Simulation summary

compound & symmetry & case & theory & remark & result \\
\hline
Bi2SnGaZnSb & Imm2, #44 & - & DFT-HSE06 & - & energy of mixing from ZnGaSnSb3 and ZnGaSnBi3 in the Imm2 structure -2.467 meV/atom \\
AlIn3As4 & Pm, #6 & - & revPBE0 & - & theoretical band gap 1.51 eV \\
Ca2BaP2 & P-3m1, #164 & -1.5% uniaxial strain along [11-20] & r²SCANh & - & theoretical band gap 2.27 eV \\
SrMgO2 & R-3m & - & DFT-PBEsol & - & volume 12.9 Å³/atom \\
ZrPtS3Te & P3m1 & - & rVV10 & without LO-TO splitting & highest zone-center phonon frequency 304 cm-1 \\
Pd5Ta & Cmmm, #65 & +1.6% biaxial strain in the (010) plane & HSE12s+SOC & - & density of states within about 0.2 eV of the Fermi level 0.377 states/eV per atom; energy relative to the unstrained cell 5.802 meV/atom; mean in-plane stress, positive in tension 3.571 GPa \\
PtPdW & Cmcm, #63 & +1.2% biaxial strain in the (100) plane & DFT (LDA) & - & theoretical band gap 0.00 eV \\
BiCa2Sb2 & Immm, #71 & - & PBEsol+D3(BJ) & - & density of states within about 0.2 eV of the Fermi level 0.394 states/eV per atom \\
SnHfTe4 & I-4, #82 & - & DFT-PBEsol & - & volume 36.1 Å³/atom \\
Ag2Pt3Ba & P6/mmm, #191 & - & vdW-DF2 & without LO-TO splitting & highest zone-center phonon frequency 171 cm-1 \\
Al3PtTa2 & P63/mmc, #194 & - & WC & - & density of states within about 0.4 eV of the Fermi level 0.386 states/eV per atom \\
LiFeTi2O6 & R3 & - & DFT-PBEsol & not the ground state & elastic Debye temperature 636.7 K \\
Cs2GeF2Cl4 & I4/mmm, #139 & +3% biaxial strain in the (001) plane & DFT (LDA) & - & theoretical smallest direct gap 3.095 eV \\
Y4SbAs3 & Pm-3m, #221 & - & WC & doubtful: it includes the strain energy of another functional's geometry & energy of mixing from YSb and YAs in the Fm-3m structure 44.93 meV/atom \\
Au3Cs3P2 & R-3m, #166 & +2.25% uniaxial strain along [11-20] & SCAN+rVV10 & - & volume 32.0 Å³/atom \\
NbRhPtPd & I-4m2 & - & WC & - & density of states within about 0.2 eV of the Fermi level 0.672 states/eV per atom; mean Fermi velocity 3.562 10⁵ m/s \\